Simulation summary

| formula | symmetry | theory | result |
|---|---|---|---|
| ScBN$_2$ | P2/m | r2SCAN | density 3.397 g/cm³; mean distance to the nearest neighbour 1.770 Å; lattice constant a 6.837 Å; lattice constant b 2.699 Å; lattice constant c 7.052 Å; β of the conventional cell 109.2 ° |
| Zr3HfAl8 | P3m1 | r2SCAN | density 5.295 g/cm³; mean distance to the nearest neighbour 2.761 Å; lattice constant a 5.266 Å; lattice constant c 8.722 Å; mean distance from the Zr site to its 16 nearest neighbours 3.135 Å |
| WHf$_2$VC$_4$ | Pmmm | r2SCAN | density 12.03 g/cm³; mean distance to the nearest neighbour 2.216 Å; lattice constant a 3.157 Å; lattice constant b 4.432 Å; lattice constant c 6.314 Å; mean distance from the W site to its 6 nearest neighbours 2.229 Å |
| AuSrSb | P-6m2 | r2SCAN | density 7.937 g/cm³; mean distance to the nearest neighbour 2.971 Å; lattice constant a 4.708 Å; lattice constant c 13.29 Å; mean distance from the Sb site to its 3 nearest neighbours 2.720 Å |
| ZnHf$_3$ | P4/mmm | r2SCAN | density 12.35 g/cm³; mean distance to the nearest neighbour 2.950 Å; lattice constant a 3.181 Å; lattice constant c 7.980 Å; mean distance from the Zn site to its 12 nearest neighbours 2.987 Å |
| Hg$_3$Pb$_2$Te$_5$ | I-4m2 | r2SCAN | density 6.821 g/cm³; mean distance to the nearest neighbour 2.919 Å; lattice constant a 4.768 Å; lattice constant c 35.42 Å; mean distance from the Pb site to its 4 nearest neighbours 3.144 Å |
| W3TaRh2 | Fmm2 | r2SCAN | density 16.23 g/cm³; mean distance to the nearest neighbour 2.584 Å; lattice constant a 5.052 Å; lattice constant b 8.685 Å; lattice constant c 8.752 Å; mean distance from the Ta site to its 5 nearest neighbours 2.659 Å |
| V$_4$Ti$_4$C$_3$N | I4mm | r2SCAN | density 5.389 g/cm³; mean distance to the nearest neighbour 2.013 Å; lattice constant a 4.337 Å; lattice constant c 14.59 Å; mean distance from the V site to its first shell of neighbours 1.970 Å |
| BiZrY | I4/mmm | r2SCAN | density 8.108 g/cm³; mean distance to the nearest neighbour 3.117 Å; lattice constant a 4.334 Å; lattice constant c 16.97 Å; mean distance from the Y site to its 5 nearest neighbours 3.162 Å |
| Zn$_4$CoMn | P4/mmm | PBEsol | density 8.271 g/cm³; mean distance to the nearest neighbour 2.508 Å; lattice constant a 2.753 Å; lattice constant c 9.942 Å; mean distance from the Co site to its 12 nearest neighbours 2.548 Å |
| Ba2HfTiRh2P4 | C222 | r2SCAN | density 6.420 g/cm³; mean distance to the nearest neighbour 2.633 Å; lattice constant a 5.667 Å; lattice constant b 13.38 Å; lattice constant c 5.666 Å; mean distance from Ti to its 4 nearest neighbours 2.425 Å |
| TiW$_3$CN$_3$ | P4mm | r2SCAN | density 13.26 g/cm³; mean distance to the nearest neighbour 2.110 Å; lattice constant a 2.965 Å; lattice constant c 9.310 Å; mean distance from the W site to its 6 nearest neighbours 2.218 Å |